Calculated properties

Q: What does GGA-PBE give for hexagonal ZnNiGd in P-62m, #189?
A: The modulus of rigidity (G) is 31 GPa and the modulus of elasticity in tension is 83 GPa.

Task: estimate the r2SCAN+U result for NiZrF6 in Fm-3m.
Answer: modulus of rigidity (G) 39 GPa and modulus of elasticity in tension 103 GPa

Q: What does r²SCAN give for VCu4Al in F-43m?
A: The modulus of rigidity (G) is 63 GPa and the modulus of elasticity in tension is 166 GPa.

Q: What does r²SCAN give for tetragonal Re4EuB4 in P42/n, #86?
A: The modulus of rigidity (G) is 122 GPa and the modulus of elasticity in tension is 316 GPa.

Q: What does r²SCAN give for orthorhombic VLi2Br2Cl2 in Cmmm, #65?
A: The modulus of rigidity (G) is 15 GPa and the modulus of elasticity in tension is 37 GPa.

Q: What does GGA-PBE give for tetragonal Ta5Sb4 in I4/m, #87?
A: The modulus of rigidity (G) is 59 GPa and the modulus of elasticity in tension is 149 GPa.

Task: estimate the r²SCAN result for ThCr2Si2-type Pd2SrSb2.
Answer: modulus of rigidity (G) 14 GPa and modulus of elasticity in tension 40 GPa

Q: What does GGA-PBE give for hexagonal SnRh3 in P63/mmc, #194?
A: The modulus of rigidity (G) is 74 GPa and the modulus of elasticity in tension is 198 GPa.

Task: estimate the GGA-PBE result for monoclinic CuNi5B4 in C2/m, #12.
Answer: modulus of rigidity (G) 91 GPa and modulus of elasticity in tension 240 GPa

Task: estimate the r2SCAN+rVV10 result for orthorhombic HgBaTe2 in Pmc21, #26.
Answer: modulus of rigidity (G) 14 GPa and modulus of elasticity in tension 36 GPa

Task: estimate the r²SCAN result for tetragonal W2V2Ta in I4/mmm, #139.
Answer: modulus of rigidity (G) 60 GPa and modulus of elasticity in tension 167 GPa

Task: estimate the r2SCAN+rVV10 result for CsP in P212121.
Answer: modulus of rigidity (G) 8 GPa and modulus of elasticity in tension 21 GPa

Q: What does GGA-PBE give for orthorhombic CuIrB in Fddd, #70?
A: The modulus of rigidity (G) is 58 GPa and the modulus of elasticity in tension is 158 GPa.

Q: What does r²SCAN give for hexagonal CoTa2C in P63/mmc, #194?
A: The modulus of rigidity (G) is 94 GPa and the modulus of elasticity in tension is 248 GPa.

Q: What does r²SCAN give for hexagonal Pd2As in P-62m, #189?
A: The modulus of rigidity (G) is 14 GPa and the modulus of elasticity in tension is 42 GPa.

Task: estimate the r²SCAN result for ZrSiTe in P4/nmm.
Answer: modulus of rigidity (G) 34 GPa and modulus of elasticity in tension 79 GPa

Q: What does r²SCAN give for hexagonal IrScAs in P-62m, #189?
A: The modulus of rigidity (G) is 77 GPa and the modulus of elasticity in tension is 201 GPa.

Q: What does r2SCAN+rVV10 give for rhombohedral CdMg2F6 in R-3, #148?
A: The modulus of rigidity (G) is 21.4 GPa and the modulus of elasticity in tension is 53 GPa.

Task: estimate the r²SCAN result for hexagonal CdBaGe in P63/mmc, #194.
Answer: modulus of rigidity (G) 28.7 GPa and modulus of elasticity in tension 70 GPa

Task: estimate the r²SCAN result for hexagonal AlCuGd in P-62m, #189.
Answer: modulus of rigidity (G) 49 GPa and modulus of elasticity in tension 122 GPa

Q: What does r2SCAN+rVV10 give for hexagonal PtAcSb in P63/mmc, #194?
A: The modulus of rigidity (G) is 35 GPa and the modulus of elasticity in tension is 94 GPa.

Task: estimate the r²SCAN result for pyrite-type ruthenium dioxide.
Answer: modulus of rigidity (G) 159.1 GPa and modulus of elasticity in tension 398 GPa

Q: What does r²SCAN give for NaLiTe in P63/mmc (no spin)?
A: The modulus of rigidity (G) is 15 GPa and the modulus of elasticity in tension is 37 GPa.

Q: What does r2SCAN+U give for triclinic CrAl3O6 in P-1, #2?
A: The modulus of rigidity (G) is 151 GPa and the modulus of elasticity in tension is 378 GPa.

Task: estimate the GGA-PBE result for orthorhombic Au3Ho in Pmma, #51.
Answer: modulus of rigidity (G) 24.6 GPa and modulus of elasticity in tension 68 GPa

Task: estimate the r2SCAN+rVV10 result for TlBiPd2O6 in Cccm.
Answer: modulus of rigidity (G) 47.3 GPa and modulus of elasticity in tension 130 GPa

Experimentally, SrMoO4 (I41/a) has a shear modulus of 33 GPa and a Young's modulus of 87 GPa.
Task: estimate the r²SCAN result for tetragonal strontium molybdate (SrMoO4) in P-4, #81.
Answer: modulus of rigidity (G) 29 GPa and modulus of elasticity in tension 77 GPa

Q: What does r²SCAN give for Mg2Ni3Al in R-3m?
A: The modulus of rigidity (G) is 73 GPa and the modulus of elasticity in tension is 182 GPa.

Task: estimate the r²SCAN result for tetragonal ZnCoGe in P4/nmm, #129.
Answer: modulus of rigidity (G) 60 GPa and modulus of elasticity in tension 156 GPa

Measurements on TiB2 (P6/mmm) find a shear modulus of 263 GPa (isotropic average) and a Young's modulus of 560 GPa (298 K).
Task: estimate the r²SCAN result for AlB2-type TiB2 in P6/mmm.
Answer: modulus of rigidity (G) 266 GPa and modulus of elasticity in tension 596 GPa

Task: estimate the GGA-PBE result for tetragonal Ga5Nb in P4/mmm, #123.
Answer: modulus of rigidity (G) 42 GPa and modulus of elasticity in tension 109 GPa

Task: estimate the r²SCAN result for CsNaTa2O6 in Fm-3m.
Answer: modulus of rigidity (G) 129.7 GPa and modulus of elasticity in tension 321 GPa